Calculated properties

According to transition-state theory on HSE06-D3(BJ)//r2SCAN+rVV10 with a CCSD(T) cluster correction, the reaction O-AlMe(OiPr)* + N2H4 → O-Al(OiPr)(NHNH2)* + CH4 (co-reactant's ligand exchange; following O-H* + AlMe2(OiPr) → O-AlMe(OiPr)* + CH4; the grafted Al is bonded to one O and one OH of the surface) on α-cristobalite SiO2(101) with 4.9 single silanols per nm² (1.63 nm² cell) (remark: r2SCAN+rVV10 missed its lab check on barriers) has a base-10 logarithm of the forward reaction rate (s⁻¹ per vacant site) for the gaseous reactant at 1 Torr and 100 °C of -8.7, a base-10 logarithm of the forward reaction rate (s⁻¹ per vacant site) for the gaseous reactant at 1 Torr and 200 °C of -6.6, a base-10 logarithm of the forward reaction rate (s⁻¹ per vacant site) for the gaseous reactant at 1 Torr and 300 °C of -5.2, a base-10 logarithm of the forward reaction rate (s⁻¹ per vacant site) for the gaseous reactant at 1 Torr and 400 °C of -4.2, a log10(k/s⁻¹) from the adsorbed state at 100 °C of -8.6 and a log10(k/s⁻¹) from the adsorbed state at 200 °C of -4.1.